First-principles data

IrGaSn (Cmce); DFT (r2SCAN); magnetic moment per atom 0.00 μ_B/atom